Calculated properties

1. VTaC$_2$ [P4/mmm], (110) face, film thickness 8.6 Å: PBEsol surface energy 1.58 J m⁻²
2. t-HfO$_2$, (100) face, film thickness 10.7 Å: PBEsol surface energy 1.26 J m⁻²
3. ZnCdMg$_2$O$_4$ [R-3m], (11-20) face, film thickness 7.7 Å: PBE+D3(BJ) (remark: doubtful: it includes the strain energy of another functional's geometry) surface energy 2.02 J m⁻²
4. MoGeSi [I4mm], (110) face, film thickness 4.6 Å: PBE (remark: doubtful: it includes the strain energy of another functional's geometry) surface energy 1.83 J m⁻²
5. Na$_2$KCl$_3$ [Immm], (010) face, film thickness 11.8 Å: PBE+D3 (remark: doubtful: it includes the strain energy of another functional's geometry) surface energy 0.25 J m⁻²
6. TiSi [Cmmm], (010) face, film thickness 4.2 Å: PBE surface energy 1.05 J m⁻²
7. VTiO$_4$ [I-4m2], (100) face, film thickness 5.6 Å: MACE-MPA-0 (machine-learned potential) surface energy 0.63 J m⁻²
8. GaAl2Sb3 [P3m1], (11-20) surface, 8.7 Å film: PET-OMat-S (machine-learned potential) surface energy 0.51 J m⁻²
9. TaAs$_2$ [C2/m], (100) face, film thickness 4.1 Å: PBE (remark: doubtful: it includes the strain energy of another functional's geometry) surface energy 1.05 J m⁻²
10. beta-tin Si [I4$_1$/amd], (001) face, film thickness 22.4 Å: r²SCAN (remark: doubtful: it includes the strain energy of another functional's geometry) surface energy 0.98 J m⁻² [observed: Si (Fd-3m): surface energy 1.23 J/m² ({111} implied)]
11. B2 ZnTi [Pm-3m], (110) face, film thickness 13.2 Å: SCAN (remark: doubtful: it includes the strain energy of another functional's geometry) surface energy 2.14 J m⁻²
12. Ta3Ge2Si4 [C2], (001) surface, 6.7 Å film: PBE surface energy 1.98 J m⁻²